Calculated properties

## IrPd2Te6 (P-31m)
r²SCAN results
lattice constant a: 6.994 Å
lattice constant c: 5.328 Å

## Sr$_2$CdO$_3$ (P-3m1)
HSE results
lattice constant a: 3.557 Å
lattice constant c: 8.513 Å
density: 5.976 g/cm³
mean distance to the nearest neighbour: 2.477 Å
shortest distance between two atoms: 2.426 Å

## Co$_8$Pt (I4/mmm)
r²SCAN results
lattice constant a: 7.598 Å
lattice constant c: 3.562 Å

## Sn$_2$AsTe (P-3m1)
r²SCAN results
lattice constant a: 4.214 Å
lattice constant c: 21.62 Å

## Y$_3$O$_4$Br (Cmcm), substitutional I impurity at the Br site (I$_{Br}$), 25% I
HSE results
lattice constant a: 4.076 Å
lattice constant b: 11.74 Å
lattice constant c: 11.60 Å
mean distance from the doped site to its 24 nearest neighbours: 3.616 Å
change in volume per atom: 0.800 %

## stibnite antimony trisulfide (Pnma), substitutional Pb impurity at the Sb site (Pb$_{Sb}$) (3-fold site), 1 in 16
r2SCAN+D3(BJ) results
lattice constant a: 11.45 Å
lattice constant b: 3.816 Å
lattice constant c: 11.26 Å
mean distance from the doped site to its 3 nearest neighbours: 2.804 Å
change in volume per atom: -0.012 %

## SrPt$_5$Sb (P-1)
r²SCAN results
lattice constant a: 5.420 Å
lattice constant b: 5.420 Å
lattice constant c: 10.81 Å

## Rh$_3$Te$_8$ (R-3), substitutional I impurity at the Te site (I$_{Te}$) (4-fold site), 1 in 24
r²SCAN results
lattice constant a: 9.270 Å
lattice constant c: 11.18 Å
mean distance from the doped site to its 4 nearest neighbours: 2.928 Å
change in volume per atom: 0.833 %

## La2Rh3CuGa4 (P-4m2), Pt substituting for Rh (4-fold site), 8.33% Pt
r²SCAN results
lattice constant a: 4.315 Å
lattice constant c: 10.12 Å
mean distance from the doped site to its 4 nearest neighbours: 2.512 Å
change in volume per atom: 0.368 %

## yttrium tetraboride (P4/mbm), substitutional Br impurity at the B site (Br$_{B}$) (site 2 of 3), 6.25% Br
r²SCAN results
lattice constant a: 7.360 Å
lattice constant c: 4.110 Å
mean distance from the doped site to its 3 nearest neighbours: 2.127 Å
change in volume per atom: 9.765 %

## CaLa$_2$O$_4$ (Fd-3m)
GGA-PBEsol results
lattice constant a: 10.07 Å

## dicalcium aluminate (Ima2), substitutional Ru impurity at the Al site (Ru$_{Al}$) (4-fold site), 1 in 8
r²SCAN results
lattice constant a: 14.82 Å
lattice constant b: 5.317 Å
lattice constant c: 5.237 Å
mean distance from the doped site to its 4 nearest neighbours: 1.991 Å
change in volume per atom: 1.618 %